We ran HISS on an O vacancy with added Cl near the interface of orthorhombic Hf0.5Zr0.5O2(100) on amorphous SiO2 (in o-Hf0.5Zr0.5O2, 0.3 Å away from interface 1) (remark: one site in one model; a metastable level in HSE06; includes a wider rearrangement of the stack; the same calculation in HSE06 missed its lab check) and found that its Fermi energy, from the orthorhombic Hf0.5Zr0.5O2 VBM, at which charge states +3 and +2 are equally stable is 1.61 eV, its Fermi energy, from the orthorhombic Hf0.5Zr0.5O2 VBM, at which charge states +2 and +1 are equally stable is 1.13 eV, its Fermi energy, from the orthorhombic Hf0.5Zr0.5O2 VBM, at which charge states +1 and 0 are equally stable is 5.84 eV and its Fermi energy, from the orthorhombic Hf0.5Zr0.5O2 VBM, at which charge states 0 and -1 are equally stable is 4.74 eV.